First-principles data

When the reaction Ir(acac)(CO)2(g) + 9/4 N2H4(g) → Ir(s) + 4 CO(g) + 2 H2(g) + 9/4 N2(g) + 3 CH4(g) (acac: acetylacetonate) is calculated with r2SCAN+rVV10//rev-vdW-DF2 (remark: this method missed its lab check, putting depositions too far uphill), the electronic energy change of the reaction, ΔE is 1.14 eV, the Gibbs free energy of reaction at 200 °C and 1 bar partial pressure of each gas is -5.27 eV, the Gibbs free energy of reaction at 300 °C and 1 bar partial pressure of each gas is -6.38 eV and the Gibbs free energy of reaction at 400 °C and 1 bar partial pressure of each gas is -7.49 eV.
When SiCl₄ on α-cristobalite SiO₂(101) with 4.9 single silanols per nm² (molecularly adsorbed at 0.61 per nm²) is calculated with r2SCAN+rVV10, the nearest nonbonded approach of adsorbate Cl to surface O is 3.23 Å and the largest Si-Cl bond length change, adsorbed minus free molecule is 0.003 Å.
When an interstitial N₂ molecule in amorphous In-Ga-Zn oxide (In:Ga:Zn = 2:3:1) (void-adjacent site where it sits as molecular N₂ in charge state 0, one N bonded to In at 2.53 Å and the other to no metal, EF at the CBM, relative to N₂ gas) is calculated with HSE06 (relaxed in HSE06) (remark: a learned potential made the glass; not checked against measurements; without dispersion; one site in one model), the E_form, charge state 0 is 1.62 eV.
We ran DD-PBE0 on the O-site N dopant in amorphous InGaZnO (In/Ga/Zn = 3/2/1) (at an O site originally bonded to Ga at 1.88 Å, Zn at 2.15 Å, In at 2.17 Å, Ga at 2.25 Å) (remark: a learned potential made the glass; not checked against measurements, and a related check on crystals missed; a single hole may be bound too weakly; one site in one model) and found that its (0/1+) thermodynamic transition level below the conduction band edge is 1.64 eV, its (1−/0) thermodynamic transition level below the conduction band edge is 1.51 eV, its (0/1+) thermodynamic transition level above the valence band edge is 1.68 eV and its (1−/0) thermodynamic transition level above the valence band edge is 1.82 eV.
We ran HSE06 on the (Oᵢ–Fᵢ) defect complex in 4H-carborundum (4H polytype, charge 0, spin 1/2, about Cs symmetry, nucleus: Si with 4 C at 1.85 to 1.89 Å, 1.85 Å from the atom with the most spin, mean of 2 alike) (remark: this charge is never the stable one) and found that its integrated spin magnetization in the atom's Voronoi volume is 0.009 electrons, its spin-up minus spin-down s occupation in the atom's PAW sphere is -0.001 electrons, its site-projected net spin of p character (PAW sphere) is -0.005 electrons and its atomic d spin population ρd (PAW sphere) is 0.008 electrons.
We ran LAK on r2SCAN geometries on a Zn atom (bonded to 5 O; 2.87 Å from the defect) at an O vacancy holding one H (charge -1; as H on metal; the missing O was bonded to 3 In; nearest metals In at 1.9 Å, In at 2.0 Å, In at 2.4 Å, In at 2.7 Å and Zn at 4.0 Å) in non-crystalline In-Zn oxide of metal composition In:Zn = 5:1 (remark: such values missed their lab check; a learned potential made the glass; the structure isn't a minimum in HSE06; it may ionize in a larger cell; metals trap two of the electrons, and in HSE06 such forms are almost never as stable as charge +1) and found that its ⁶⁷Zn NQCC (C_Q) is 34.7 MHz.
When an O atom (bonded to 2 Ti at 1.88 to 2.13 Å and 2 Zr at 2.31 to 2.68 Å; 1.8 Å into the amorphous ZrO2 from the electrode's outer plane) in a stack of amorphous ZrO₂ sandwiched between TiN(001) electrodes with 5.2 additional O atoms/nm² is calculated with r2SCAN ΔSCF (remark: atoms' shifts narrowly missed their lab check; one small model of the interface; the oxide's binding energies are probably too high), the BE(O 1s) from the Fermi level after calibration against a single measured line is 529.34 eV.
We ran r2SCAN+rVV10 on a single Mo adatom on uncoated TiN(100) (remark: the program warned about an electronic state; functionals disagree on its spin) and found that its distance to the closest N atom at the energetically most favorable site is 1.91 Å, its adatom height at the lowest-energy site, relative to the outermost atom of the clean surface is 1.76 Å, its atoms-in-molecules (AIM) charge at the lowest-energy site is -0.14 e and its absolute Hirshfeld spin moment of the adatom at its most stable site is 1.67 μB.
When an O atom (bonded to 4 In at 2.10 to 2.24 Å) in non-crystalline In–Ga–Zn oxide with [In]:[Ga]:[Zn] = 4:1:1 (melt-quench model no. 2, without defects) is calculated with r2SCAN with semicore states (remark: such values missed their lab check; a learned potential made the glass), the C_Q(¹⁷O) is -1.94 MHz.
We ran r2SCAN+rVV10 on Ca and Zr co-doped wurtzite AlN (16.7% and 16.7% of cation sites, respectively) ((0001) growth plane, +3% biaxial strain, disorder represented by a single quasi-random Al₃₂Ca₈Zr₈N₄₈ supercell) and found that its average Born effective charge of Al perpendicular to the c axis is 2.66 e, its average Born effective charge of Al, ∥ c is 2.79 e, its average Born effective charge of Ca perpendicular to the c axis is 2.12 e, its average Born effective charge of Ca, ∥ c is 2.26 e, its average Born effective charge of Zr perpendicular to the c axis is 3.76 e and its average Born effective charge of Zr, ∥ c is 4.22 e.
When gaseous Rh(NH2)2 (name: diamidorhodium) is calculated with ωB97X-D3(BJ), the distance between the central Rh atom and a coordinating N atom is 1.870 Å and the N–Rh–N angle is 144 deg.
When gaseous WF5(OEt)⁺ (doublet, cation of: ethoxopentafluorotungsten) is calculated with ωB97X-D3(BJ) (remark: the ion is at best metastable), the minimum W–F distance between central atom and ligand is 1.790 Å, the largest W–F separation between centre and ligand is 1.828 Å, the r(W-O) is 2.094 Å, the smallest fluorine–tungsten–fluorine angle is 89 deg, the widest F–W–F angle is 170 deg and the smallest fluorine–tungsten–oxygen angle is 81 deg.
We ran optB88-vdW//rev-vdW-DF2 on the reaction Ni(CH2CHCH2)(Cp)* → Ni(cyclo[CCHCHCHCH])(CH2CHCH2)* + H* on Ni(111) (remark: this method puts whole depositions too far uphill) and found that its ΔE_rxn (species adsorbed separately) is -1.71 eV.
We ran r2SCAN on Oᵢ in alpha-aluminum(III) oxide (R3̄c, rhombohedral) (charge +1, C1 symmetry, atom: the defect's O, with 1 O and 1 Al as neighbours) and found that its maximum eigenvalue of the atom's 3×3 on-site Hessian block (all other atoms frozen) is 39.8 eV/Å², its middle eigenvalue of the on-site force-constant matrix with all other atoms held fixed is 21.2 eV/Å² and its on-site force constant along the softest direction (all other atoms fixed) is 8.84 eV/Å².
When the reaction MoH2Cp2* → MoH2(cyclo[CCHCHCHCH])(Cp)* + H* on Mo(110) precovered with 1.1 (Cp) per nm² (surface cell area 1.75 nm²) is calculated with harmonic transition-state theory on RPBE//rev-vdW-DF2 (remark: it may split as it lands; may be too fast, as any rise to the separated fragments isn't counted), the log10(k1/s⁻¹), forward step, T = 200 °C is 4.7, the log10(k1/s⁻¹), forward step, T = 300 °C is 6.2 and the log10(k1/s⁻¹), forward step, T = 400 °C is 7.3.
We ran HSE06 (relaxed in HSE06) on fluorine incorporated in place of oxygen in the amorphous In₂O₃ network (EF = EC, relative to ½F₂ and ½O₂, O site with In neighbors at 2.09, 2.14, 2.21 and 2.27 Å in the pristine host) (remark: a learned potential made the glass; not checked against measurements; one site in one model) and found that its E_form, charge state +1 is -1.51 eV.
When H₂ adsorbed on CoSi₂(110) exposing both Co and Si atoms is calculated with RPBE//rev-vdW-DF2 (remark: the same calculation in rev-vdW-DF2 missed its lab check on binding energies), the adsorption Gibbs free energy ΔG_ads(T, p) at T = 200 °C and p = 10 Pa, harmonic approximation is 0.78 eV, the adsorption Gibbs free energy ΔG_ads(T, p) at T = 300 °C and p = 10 Pa, harmonic approximation is 0.98 eV and the adsorption Gibbs free energy ΔG_ads(T, p) at T = 400 °C and p = 10 Pa, harmonic approximation is 1.18 eV.
When the vapor-phase ligand metathesis of AlF₃ with Al(C₂H₅)₃ giving Al(C₂H₅)F₂ and Al(C₂H₅)₂F is calculated with PBE0-D3(BJ)//ωB97X-D3(BJ) (remark: not checked against measurements), the H(products) − H(reactants) at 298 K is -37.7 kJ mol⁻¹.
When a Ga atom (neighbours O at 1.82, 1.86 and 1.96 Å; H at 1.61 Å; nearest metal Ga at 2.86 Å; 1.61 Å from the defect) at interstitial H (charge -1; as H on metal; nearest metals Ga at 1.6 Å, Ga at 2.0 Å, Ga at 2.8 Å, In at 3.2 Å and In at 3.2 Å) in amorphous In-Ga oxide (In:Ga = 1:1) is calculated with r2SCAN (remark: such values missed their lab check; a learned potential made the glass; usually not the lowest form at this charge), the ⁷¹Ga NMR quadrupolar coupling parameter C_Q is 24.8 MHz and the asymmetry parameter of the nuclear quadrupole interaction is 0.75.
When the Xe + Hg system (two neutral atoms in free space) (energies in the center-of-mass system, classical scattering by the repulsive branch of the lowest state identified) is calculated with scalar-relativistic CCSD(T) (remark: not checked against measurements), the MTCS at 100 eV is 6.15 Å², the MTCS at 300 eV is 4.01 Å², the MTCS at 1000 eV is 2.34 Å² and the MTCS at 3000 eV is 1.30 Å².
We ran r2SCAN-D4//PBE0-D3(BJ) on the gas-phase reaction TaFCl4 → TaCl4 + F and found that its BDE_298 is 528.9 kJ mol⁻¹.
When gaseous SnCl3(NMe2)⁻ (doublet, anion of: trichloro(dimethylamido)tin) is calculated with ωB97X-D3(BJ), the integrated spin density on the dimethylamido moiety (Hirshfeld partitioning) is 0.06.
When the reaction cyclo[C(CH2CH3)(SiH2)CHCHCHCH]* → cyclo[C(CH2CH3)(SiH)CHCHCHCH]* + H* on Ni/Si-terminated NiSi(111) is calculated with RPBE//rev-vdW-DF2 (remark: the surface itself rearranges; a lower path, on which other bonds change too, may exist; the barrier may be too low, as DFT didn't follow the whole path), the ETS − EIS, with the adsorbed reactant as initial state is 0.33 eV.
We ran LAK on r2SCAN geometries on an O atom (bonded to 3 In and 1 Ga; 2.35 Å from the defect) at an O vacancy (charge 0; the missing O was bonded to 2 In and 1 Ga; nearest metals In at 1.7 Å, In at 1.8 Å, Ga at 2.2 Å, In at 3.6 Å and Zn at 3.8 Å) in amorphous In-Ga-Zn oxide (In:Ga:Zn = 10:1:1) (remark: such values missed their lab check; a learned potential made the glass; it may ionize in a larger cell) and found that its C_Q(¹⁷O) is 2.62 MHz.
When polar orthorhombic (Pca21) HfO2 with Sc on 12.5% of the cation sites and Nb on 12.5% of the cation sites (stress-free, one quasi-random Hf24Sc4Nb4O64 cell, single domain, axis 1 the long one and 3 along the polarization as counted from fluorite) is calculated with r2SCAN+rVV10 (remark: not checked against measurements), the elastic stiffness C44 is 93 GPa, the elastic stiffness C55 is 92 GPa and the elastic stiffness C66 is 134 GPa.
We ran PBEsol on r2SCAN geometries on Znᵢ in titanium(IV) carbide (TiC) (Fm3̄m, cubic) (remark: not checked against measurements; it pushes an atom of C off its site) and found that its solution energy of Zn relative to bulk Zn is 5.64 eV.
We ran harmonic transition-state theory on rev-vdW-DF2 on the decomposition of chemisorbed or physisorbed AlHI₂ to surface-bound AlHI and I on Al/Ir-terminated IrAl(110) (remark: this method missed its lab check on barriers; a bond is so stretched that an adsorbate may be little more than its pieces; the barrier may be too low, as DFT didn't follow the whole path) and found that its log10(k1/s⁻¹), forward step, T = 200 °C is 9.8, its log10(k1/s⁻¹), forward step, T = 300 °C is 10.2, its log10(k1/s⁻¹), forward step, T = 400 °C is 10.5 and its log10 of the backward rate constant in site⁻¹ s⁻¹ at 300 °C and unit coverages is 6.1.
We ran B2GP-PLYP-D3(BJ)//ωB97X-D3(BJ) on gaseous Zn(GeH3)Cl (name: chloro(germyl)zinc) (remark: not checked against measurements) and found that its vertical ionisation energy (VIE) is 10.36 eV, its IE_ad is 9.69 eV, its AEA is 0.64 eV and its anion VDE is 1.65 eV.
When monoclinic Nb₆C₅ (r2SCAN-optimized geometry with lattice parameters c < a < b) is calculated with HSE06, the average carrier speed at the Fermi level is 5.48 ×10⁵ m/s.
We ran PBEsol on an ordered alloy with Y on 1 of 6 Al sites in aluminium nitride (AlN) (P6₃mc, hexagonal) (wurtzite, charge-neutral Al₅YN₆ supercell, space group P31m, uniaxial tension along [0001], other stress components relaxed) and found that its σ_true at 15% tensile strain is 31.7 GPa, its σ_true at 15.6% tensile strain is 31.9 GPa, its σ_true at 16% tensile strain is 31.9 GPa and its σ_true at 16.2% tensile strain is 31.3 GPa.
We ran a collision-limit estimate on PBE0-D3(BJ) on the gas-phase reaction Mg(OEt)2 → Mg(OEt) + OEt (remark: not checked against measurements) and found that its log₁₀ of the upper-bound high-pressure-limit rate coefficient in s⁻¹ at 200 °C is -21.0, its log₁₀ of the upper-bound high-pressure-limit rate coefficient in s⁻¹ at 300 °C is -13.9 and its log₁₀ of the upper-bound high-pressure-limit rate coefficient in s⁻¹ at 400 °C is -9.0.
When the aqueous cleavage of the Si-O bond of SiF3-OB(OH)3⁻ (a cluster model of borosilicate glass) by F⁻ (3 further explicit waters, etchant at 1 mol/L, associative path) is calculated with LC-ωPBE-D3(BJ)/SMD//B3LYP-D4 (remark: this method missed its lab check; the change with temperature is unreliable; continuum solvation is poor at so high a charge), the log10 k (Eyring, per bond, k in s⁻¹, 80 °C, 1 M etchant) is 3.5.